First-principles data

According to LAK on r²SCAN geometries, an In atom (neighbours O at 2.08, 2.11, 2.11, 2.16, 2.23 and 2.35 Å; nearest metal In at 3.20 Å; 3.78 Å from the defect) at an O vacancy holding one H (charge 0; as H on metal; the missing O was bonded to 1 In and 2 Ga; nearest metals Ga at 1.8 Å, Ga at 2.2 Å, In at 2.4 Å, In at 3.2 Å and In at 3.7 Å) in a-InGaZnO4 model prepared by cooling at 3 K/ps (remark: a learned potential made the glass; it may ionize in a larger cell; this form is never the stable one in HSE06) has a site-projected s spin magnetisation (PAW sphere) of 0.002 electrons, a spin-up minus spin-down p occupancy of the atom's PAW sphere of 0.001 electrons and a spin-up minus spin-down d occupation in the atom's PAW sphere of 0.000 electrons.
According to PBE0-D3(BJ)/SMD//B3LYP-D4, Ge-O bond scission by aqueous OH⁻ in GeF3-OSi(OH)3 (a model cluster for Ge silicate) (3 further explicit waters, etchant at 1 mol/L, an alternative to the lowest path found, associative path) (remark: this method missed its lab check; rough, as a constrained structure stands in for a saddle) has an overall free-energy barrier ΔG‡ (25 °C, largest climb from the reactants or any earlier minimum) of 40.6 kJ mol⁻¹.